Calculated properties

We ran r2SCAN on the (0001) face of Cu-Al compound Cu₃Al [No. 194] (8.4 Å thick film) and found that its vacuum work function is 4.79 eV.

We ran LDA on a freestanding sheet of GaInSTe [No. 164] (1-layer) (remark: doubtful) and found that its vacuum work function is 5.24 eV.

We ran r2SCAN on the (112̄0) face of AlC₂Cr₄Ge [No. 187] (4.3 Å thick film) and found that its vacuum work function is 4.12 eV.

We ran WC on the (110) face of V-Pt compound VPt₈ [No. 139] (11.7 Å thick film) and found that its vacuum work function is 5.28 eV.

We ran r2SCAN+SOC on the (110) surface of Ru2IrSi3 [P4/mmm] (10.4 Å film) and found that its vacuum work function is 4.88 eV.

When the (111) face of cesium tantalum iodide Cs₂TaI₆ [No. 225] (6.6 Å thick film) is calculated with optPBE-vdW, the vacuum work function is 3.97 eV.

When the (100) face of Y-Pt-Sn compound Y₂Pt₂Sn [No. 127] (11.4 Å thick film) is calculated with N12, the vacuum work function is 2.90 eV.

We ran r2SCAN on the (010) face of Pd-Au compound Pd₅Au [No. 12] (8.3 Å thick film) and found that its vacuum work function is 4.63 eV.

We ran r2SCAN-L on a (100) film of WAgCu (about 11 Å thick) and found that its vacuum work function is 4.37 eV.

When neutral antisite tungsten on the molybdenum sublattice in a sheet of tungsten molybdenum oxide WMo₂O₈ (simulation box of 33 atoms) is calculated with optPBE-vdW (remark: doubtful), the vacuum work function is 5.89 eV.

We ran PBEsol on the (100) face of vanadium aluminum germanide V₈AlGe₂ [No. 12] (10.8 Å thick film) and found that its vacuum work function is 4.12 eV.

We ran HSE06 on the (110) face of Hf-Mn-Ir compound Hf₃MnIr₂ [No. 123] (6.9 Å thick film) and found that its vacuum work function is 4.26 eV.

We ran PBEsol on the (001) face of Ca-Mg compound Ca₄Mg [No. 87] (10.0 Å thick film) and found that its vacuum work function is 2.84 eV.

When the (110) surface of V2AuS4 [Imm2] (9.2 Å film) is calculated with rMS-RPBEl, the vacuum work function is 4.59 eV.

We ran PBEsol on the (100) face of Hf-Pt-Ni-Zn compound HfPtNiZn [No. 119] (9.9 Å thick film) and found that its vacuum work function is 4.37 eV.

We ran HSE06 on the (110) face of Au-Al compound Au₄Al₃ [No. 139] (12.2 Å thick film) and found that its vacuum work function is 4.70 eV.

We ran HSE06 on the (112̄0) face of manganese zinc carbide Mn₂ZnC [No. 166] (7.0 Å thick film) (remark: doubtful) and found that its vacuum work function is 4.07 eV.

When the (010) face of Ba-Cu-Ga compound BaCu₂Ga₅ [No. 71] (14.2 Å thick film) is calculated with r2SCAN+SOC, the vacuum work function is 3.93 eV.

We ran PBEsol on Bi substituting for Cu in a sheet of Cu2CrSe4 (1 in 8) and found that its vacuum work function is 4.81 eV.

When the (11-20) surface of TiIrGe [P-6m2] (4.2 Å film) is calculated with r2SCAN+SOC, the vacuum work function is 4.58 eV.

We ran PBEsol+SOC on the (001) face of cadmium(II) oxide (CdO) [No. 225] (16.5 Å thick film) (remark: doubtful) and found that its vacuum work function is 4.98 eV.

We ran PBEsol on the (001) face of Cr-Pd-Au compound CrPd₃Au [No. 15] (9.0 Å thick film) (remark: not the ground state) and found that its vacuum work function is 5.04 eV.

When a (001)-oriented slab of scandium titanium silicide ScTiSi (≈7-Å-thick layer with the outermost Sc substituted by Zr, indices in the ordered crystal's lattice basis) is calculated with r2SCAN, the vacuum work function is 3.04 eV.

We ran HSE06 on a (101̄0)-oriented slab of scandium indium nitride Sc₂InN (≈14-Å-thick layer with the outermost In substituted by Ga, indices in the ordered crystal's lattice basis) and found that its vacuum work function is 3.27 eV.

We ran r2SCAN on a (101) film of MgTi2Ir2 (about 11 Å thick (on the ordered crystal's own axes), with Ru for the outermost Ir) and found that its vacuum work function is 3.71 eV.

We ran r2SCAN+SOC on the (112̄0) face of gold silver indium antimonide Au₂AgInSb [No. 156] (4.3 Å thick film) (remark: doubtful) and found that its vacuum work function is 4.43 eV.

We ran r2SCAN+SOC on the (100) face of Ca-Ti-Ir compound CaTi₂Ir₂ [No. 139] (6.3 Å thick film) and found that its vacuum work function is 3.81 eV.

We ran optPBE-vdW on the (001) surface of CeSb [Fm-3m] (9.4 Å film) and found that its vacuum work function is 3.73 eV.

We ran HSE06 on the (010) face of molybdenum nickel boride MoNiB₂ [No. 11] (9.1 Å thick film) and found that its vacuum work function is 5.01 eV.

We ran HSE12s on the (110) surface of TiNbVIr [F-43m] (6.5 Å film) and found that its vacuum work function is 4.51 eV.

We ran AM05 on the (0001) face of Ta-Mo compound Ta₂Mo₃ [No. 166] (9.3 Å thick film) and found that its vacuum work function is 3.36 eV.

We ran r2SCAN+D3(BJ)-ATM+SOC on the (001) surface of Mg3WN3 [Cmcm] (6.6 Å film) and found that its vacuum work function is 3.31 eV.